| Compound | Theory | Remark | Valence offset (film less substrate) [eV] | Conduction offset (film less substrate) [eV] |
|---|---|---|---|---|
| R-3 ScCl3(0001) on top of P6_3mc ZnO(0001)B, lattice match 2 | r2SCAN+rVV10 with HSE06 band edges | - | -3.17 | -0.540 |
| R-3m RbSmO2(0001) on Cmce BaB2Se6(001) | r2SCAN+rVV10 with HSE06 band edges | 4f levels left out | 1.60 | 3.90 |
| P4_2/nmc ZrO2(001) on top of R-3c InBO3(10-14) | r2SCAN+rVV10 with HSE06 band edges | - | -0.0712 | 0.861 |
| R-3m Cs2O(0001) on top of Fm-3m Mg2Sn(111) | r2SCAN+rVV10 with HSE06 band edges | - | -0.322 | 1.90 |